{"formula": "bare Cu(100) substrate", "case": "ordered monolayer of the sulfonic acid C12H26O3S (R-SO3H → RSO3* + ½ H2, R = dodecyl), packing density 3.94 molecules/nm², 1 per supercell", "xc": "BEEF-vdW on rev-vdW-DF2 geometries", "remark": "this kind of calculation missed its lab check; such changes were mostly too negative", "change in work function after coating (Δφ) [eV]": -1.77}
{"formula": "bare monoclinic HfO2(001)", "case": "ordered monolayer of the alcohol C18H38O (R-OH → RO* + H*, R = octadecyl, H* on a surface anion), 2.53 molecules per nm², 2 per cell", "xc": "r²SCAN+rVV10 on rev-vdW-DF2 geometries", "remark": "this kind of calculation missed its lab check; such changes were mostly too negative", "ΔΦ (vacuum level shift, no band bending) [eV]": -1.13}
{"formula": "bare α-Al2O3(0001)", "case": "ordered monolayer of the alcohol C4H10O (R-OH → RO* + H*, R = butyl, H* on a surface anion), 3.41 molecules per nm², 2 per cell", "xc": "r²SCAN+rVV10 on rev-vdW-DF2 geometries", "remark": "this kind of calculation missed its lab check; such changes were mostly too negative; protons moved, so the layer isn't quite the equation's product; a surface atom has sunk, which raises the work function, and another form may be as low", "ΔΦ (vacuum level shift, no band bending) [eV]": -0.26}
{"formula": "bare Mo(110)", "case": "ordered monolayer of the thiol C2H6S (R-SH → RS* + ½ H2, R = ethyl), 4.77 molecules per nm², 1 per cell", "xc": "r²SCAN+rVV10 on rev-vdW-DF2 geometries", "remark": "this kind of calculation missed its lab check; such changes were mostly too negative", "change in work function after coating (Δφ) [eV]": -2.18}